According to r2SCAN+rVV10, NiGeTe2 (P4/nmm) has an average DOS within approximately ±0.2 eV of the Fermi level of 0.582 states/eV per atom.

According to PBEsol, IrRh7 (Fm-3m) has an average DOS within approximately ±0.2 eV of the Fermi level of 1.259 states/eV per atom, a Hill-averaged shear modulus G_H of 185.9 GPa, a VRH-averaged elastic modulus E of 464.4 GPa, a single-crystal elastic constant C11 of 495.0 GPa, a single-crystal elastic constant C12 of 215.1 GPa and a single-crystal elastic constant C44 of 224.8 GPa.

According to HSE06, NiSrSO6 (P312) (+0.5% biaxial strain in the (0001) plane) has a lattice parameter along the a axis of 4.700 angstrom, a lattice parameter c of 5.357 angstrom, a density of 4.445 g cm⁻³, an average nearest-neighbor distance of 1.765 angstrom, a smallest first-neighbour distance of nickel of 1.854 angstrom and a longest center-to-vertex distance in the Ni coordination polyhedron of 1.854 angstrom.

At the SevenNet-0+D3(BJ) (machine-learned potential) level, Ni2TiZrSi2 (R3m) (on the lattice of ZrTiPt2Si2) shows an incompressibility of 76 GPa.

According to PET-OMat-S (machine-learned potential), GaSc3Y2N6 (P4mm) (at 5 GPa) has a V/N of 12.2 Å³ per atom.

At the r2SCAN level, In4Au3Ni5 (P3m1) shows a V/N of 15.7 Å³ per atom.

According to LDA, ZnMn3Ge2 (P6/mmm) has an average DOS within approximately ±0.2 eV of the Fermi level of 1.080 states/eV per atom and a largest local spin magnetic moment μ_spin of 0.000 μ_B.

According to HSE06+D3, WSSe (P3m1) (P3m1 order with 13% unlike pairs) has a V/N of 19.1 Å³ per atom.

According to PBE0, ordered GaSe0.5S0.5 (P2/m) (-1% uniaxial strain along [010]) has a theoretical minimum direct energy gap of 3.166 eV.

According to HSE06, CrCsSb2S7 (C2) (spins up-up-down) has a net magnetization of 0.09 μB per atom.

At the r2SCAN level, NbSr2N3 (C2/c) shows a V/N of 17.7 Å³ per atom.

At the PBEsol+DMFT level, Fe2CuNb3 (P4/mmm) shows a largest persistent d-electron local moment in the paramagnet of 1.075 μ_B, a highest instantaneous on-site magnetic moment of the d electrons of 1.980 μ_B and a ratio of the quasiparticle effective mass to the band mass of 2.314.

At the r2SCAN level, ordered LaP0.8Sb0.2 (Immm) shows a density of 5.322 g cm⁻³, an average nearest-neighbor distance of 3.031 angstrom, a lattice parameter along the a axis of 4.341 angstrom, a cell parameter along the b axis of 6.191 angstrom, a lattice parameter c of 21.83 angstrom and an average nearest-neighbor distance at the 6-coordinate P site of 3.063 angstrom.

According to vdW-DF2, CsOsBr6 (R-3m) (at 1 GPa) has a net magnetization of 0.38 μB per atom.

According to HSE06, VMo3Se8 (Pmm2) has an average DOS within approximately ±0.4 eV of the Fermi level of 0.225 states/eV per atom.

According to r2SCAN, Gd4SnPTe2 (P2/m) (P2/m order with 46% unlike pairs) has a net magnetization of 3.56 μB per atom.

At the EAM (force field) level, PtNi8 (I4/mmm) shows an incompressibility of 195 GPa.

At the optB88-vdW level, sodium hydride (P6_3/mmc) shows a theoretical band-gap energy of 3.54 eV.

At the r2SCAN+D3(BJ) level, C4H3Cl2NS (P2_1/c) (remark: without LO-TO splitting) shows an ω_max(Γ) of 3228 1/cm.

At the r2SCAN level, Cu4SrBa3O8 (Cm) (+3% biaxial strain in the (010) plane) shows a V/N of 16.6 Å³ per atom.

At the PBEsol level, AlNi6Fe5 (Immm) shows an average DOS within approximately ±0.4 eV of the Fermi level of 0.795 states/eV per atom, an electron spin polarization in an energy window around E_F of -33.05 %, a Hill-averaged shear modulus G_H of 99.10 GPa, a VRH-averaged elastic modulus E of 256.1 GPa, a largest local spin magnetic moment μ_spin of 2.661 μ_B and a ν_VRH of 0.292.

At the MACE-MPA-0 (machine-learned potential) level, GaMgB4 (Immm) shows a formation energy per atom of 0.09 eV/atom.

At the mBEEF level, Bi4SeS2 (R-3m) shows a theoretical band-gap energy of 0.00 eV.

At the rVV10 level, C24H10F24N10Co2 (P-1) shows a V/N of 11.6 Å³ per atom.